Task: estimate the r²SCAN ΔSCF on r²SCAN+rVV10 geometries result for a C atom (in C12H16HfN; bonded to H, 2 C and Hf; one of 8 alike) of the adsorbed product of the step O-Hf(MeCp)2(OMe)* + NH3 → O-Hf(MeCp)2(NH2)* + MeOH (earlier: Hf(MeCp)2Me(OMe) binds at O-H and loses Me as CH4) on α-cristobalite SiO2 (101) with silanol number α_OH = 4.9 nm⁻² (single silanols) (coverage 0.61 per nm²) (remark: not checked against measurements; the product may have lower forms).
Answer: core-level C 1s binding-energy shift (relative to C bonded to H, 2 C and Hf in gaseous Hf(MeCp)2Me(OMe), 1.42, 1.42 and 2.50 Å from its heavy neighbours) 0.38 eV, initial-state part of the C 1s shift (relative to C bonded to H, 2 C and Hf in gaseous Hf(MeCp)2Me(OMe), 1.42, 1.42 and 2.50 Å from its heavy neighbours) 0.89 eV and final-state (screening) part of the C 1s shift (relative to C bonded to H, 2 C and Hf in gaseous Hf(MeCp)2Me(OMe), 1.42, 1.42 and 2.50 Å from its heavy neighbours) -0.51 eV